{"formula": "TaGe2", "sg": "P6222", "experiment": "a = 4.948 Å (CrSi2 type)", "xc": "GGA-PBEsol", "unit-cell parameter a [angstrom]": 4.944, "cell length c [angstrom]": 6.739}
{"formula": "As2 Hf1 Zr1", "sg": "P6̄m2, no. 187", "case": "point defect Sb_As (next to 3 Hf and 3 Zr), x_Sb = 6.25%", "xc": "GGA-PBE", "unit-cell parameter a [angstrom]": 3.842, "cell length c [angstrom]": 12.90, "average distance from the impurity site to the 6 nearest atoms [angstrom]": 2.828, "relative variation of the volume per atom [%]": 1.533}